DFT results

With r²SCAN on r²SCAN+rVV10 geometries, we obtain for a surface W atom (bonded to H and 10 W; level with the adsorbate-free surface's top heavy atom; one of 6 alike) beside reacted GeH4 (split into GeH (on W) and 3 × H (on W)) on W(110) (clean surface) (adsorbed at an areal density of 0.88/nm²) (remark: other products may be lower) a Q_Bader of W (ground state) of 0.07 e, a final-state Bader charge of W, including the core-hole charge of -0.51 e and a range of initial-state W 4f7/2 core-level shifts among like atoms (max − min) of 0.09 eV.
With r²SCAN, we obtain for vacancy-mediated migration of tungsten in hexagonal TaSi2 (#180) (replacing tantalum, with a tantalum-site vacancy as its partner) a Bader charge of W in the lowest-energy configuration of 0.17 e, a W magnetic moment in the lowest-energy configuration of 0.0 Bohr magnetons, a ΔV_rel (ground state) of -7.8 Å³, a d_min(W-Si) in the lowest-energy configuration of 2.56 Å and a d_min(W-Ta) in the lowest-energy configuration of 3.22 Å.